Simulation summary

At the DFT (PBEsol) level, cadmium replacing zinc (CdZn) (site 1 of 3) in Cu6Zn3Sn3S8Se4 (#8) (1 out of 6) shows a substitutional energy of 0.38 eV.

At the DFT-LDA level, La6YS8 (#139) shows an electronic DOS in a window of about ±0.4 eV centered on the Fermi energy of 0.411 states/eV per atom.

According to HSE06 hybrid DFT, yttrium replacing zirconium (YZr) in ZrPdSi (#62) (1 out of 8) has a theoretical occupied-unoccupied gap of 0.000 eV.

According to DFT (PBEsol), Ba4Sr4Ca5 (#87) has an electronic DOS in a window of about ±0.4 eV centered on the Fermi energy of 1.578 states/eV per atom.

At the DFT (PBEsol) level, CdHg4Se2Te3 (#119) shows an E_f of -0.21 eV/atom.

According to DFT (PBEsol), CdHg4S5 (Cm) has an average volume per atom of 25.2 Å3/atom.

According to HSE06 hybrid DFT, the Zr4PtGa (101) surface (#124) (8.4 Å thick film) has a work function φ of 3.63 eV.

According to r2SCAN meta-GGA, the (001) surface of HfTiBi (Pnma) (9.1 Å film) has a work function φ of 3.99 eV.